| Compound | Symmetry | Method | Result |
|---|---|---|---|
| Ag2In5 | I4/mmm | r²SCAN | interband ε2 (0.5 eV) 170; interband ε2 (0.75 eV) 120; interband ε2 (1 eV) 61; interband ε2 (1.25 eV) 44; interband ε2 (1.5 eV) 29; interband ε2 (2 eV) 14 |
| tetragonal BaRh2GeAs | I4mm | r²SCAN | interband ε2 (3 eV) 9.1; interband ε2 (5 eV) 6.5 |
| rhombohedral Ti4Co3Ir | R-3m | r²SCAN | interband ε2 (0.5 eV) 35; interband ε2 (0.75 eV) 24; interband ε2 (1 eV) 19; interband ε2 (1.25 eV) 18; interband ε2 (1.5 eV) 16; interband ε2 (2 eV) 18 |
| tetragonal FeIr8 | I4/mmm | r²SCAN | interband ε2 (0.5 eV) 251; interband ε2 (0.75 eV) 142; interband ε2 (1 eV) 88; interband ε2 (1.25 eV) 63; interband ε2 (1.5 eV) 52; interband ε2 (2 eV) 39 |
| monoclinic Mg8PdAg2 | C2/m | r²SCAN | interband ε2 (3 eV) 5.8; interband ε2 (5 eV) 1.7 |
| tetragonal SrSnS2F | P4/nmm | r²SCAN | interband ε2 (3 eV) 4.8; interband ε2 (5 eV) 4.9 |
| YRhPt | Imma | r²SCAN | interband ε2 (3 eV) 15; interband ε2 (5 eV) 6.2 |
| tetragonal SrPdPtSn2 | P4/nmm | r²SCAN | interband ε2 (3 eV) 4.5; interband ε2 (5 eV) 6.7 |
| trigonal AlSnS2 | P3m1 | r2SCAN+rVV10 | interband ε2 (3 eV) 4.2; interband ε2 (5 eV) 8.1 |
| hexagonal Pd6BiSb2 | P-62m | r²SCAN | interband ε2 (0.5 eV) 50; interband ε2 (0.75 eV) 33; interband ε2 (1 eV) 22; interband ε2 (1.25 eV) 20; interband ε2 (1.5 eV) 20; interband ε2 (2 eV) 16 |
| orthorhombic SrAgZn3 | Cmcm | r²SCAN | interband ε2 (3 eV) 4.4; interband ε2 (5 eV) 3.9 |
| monoclinic Sr2Ca3Pt2 | C2/m | r²SCAN | interband ε2 (3 eV) 4.5; interband ε2 (5 eV) 3.5 |
| cubic Sc12Cu6In | Im-3 | r²SCAN | interband ε2 (0.5 eV) 52; interband ε2 (0.75 eV) 58; interband ε2 (1 eV) 45; interband ε2 (1.25 eV) 34; interband ε2 (1.5 eV) 26; interband ε2 (2 eV) 17 |
| Ba2Mg4In3Al | P-4m2 | r²SCAN | interband ε2 (3 eV) 13; interband ε2 (5 eV) 3.1 |
| tetragonal Sr2Ir3PtSb4 | P-4m2 | r²SCAN | interband ε2 (3 eV) 7.0; interband ε2 (5 eV) 8.0 |
| trigonal Ti3NbIn2C2 | P3m1 | r²SCAN | interband ε2 (3 eV) 15; interband ε2 (5 eV) 13 |